[DFT-LDA] Ge1 Si7 (#12), V_Si^{0} defect (site 1 of 7), 32-atom simulation cell (remark: doubtful: the cell, or its vacuum, may be too small for this result): calculated widest band gap in the vicinity of the Fermi level = 0.404 eV, calculated HOMO-LUMO energy gap ΔE_HL = 0.404 eV
[GGA-PBEsol] Al7 As6 Ga2 P3 (#8): E_form = -0.44 eV per atom
[SevenNet-l3i5+D3(BJ) (machine-learned potential)] monoclinic HfO2 (P21/c), (010) surface, 7.7 Å film (remark: doubtful: the cell's symmetry or starting geometry may have kept it from a lower structure): surface energy σ = 2.63 J/m^2
[r²SCAN] Ag1 As1 I1 P1 (#25), (110) face, 5.5 Å slab (remark: doubtful: it includes the strain energy of another functional's geometry): surface energy σ = -0.08 J/m^2
[GGA-PBEsol] As1 Cl5 Mg4 (#157), Te_Cl defect (site 2 of 2), substituted fraction x = 1/15: substitutional energy = 3.12 eV
[GGA-PBE] Ge2 Pt1 Ti1 (#31): average DOS within approximately ±0.2 eV of the Fermi level = 0.408 states/eV per atom
[r²SCAN] cesium selenide (#62), (001) face, 10.7 Å slab: surface energy σ = 0.19 J/m^2
[DFT-LDA] Pb5S4Se (I4/mmm): B_0 = 63 GPa